Simulation summary

1. CuZnPdF6 (C2/c): r2SCAN+U other spins edge below the valence band top 0.59 eV, other spins edge above the conduction band bottom 0.25 eV
2. Rb2CeScSe4 (P2/m): r2SCAN+rVV10 other spins edge below the valence band top 1.46 eV, other spins edge above the conduction band bottom 0.05 eV
3. NdTiO3 (Pnma): r2SCAN+U other spins edge below the valence band top 3.21 eV, other spins edge above the conduction band bottom 0.50 eV
4. Cs2NaGdAt6 (Fm-3m, cubic): r2SCAN+rVV10 other spins edge below the valence band top 0.01 eV, other spins edge above the conduction band bottom 0.70 eV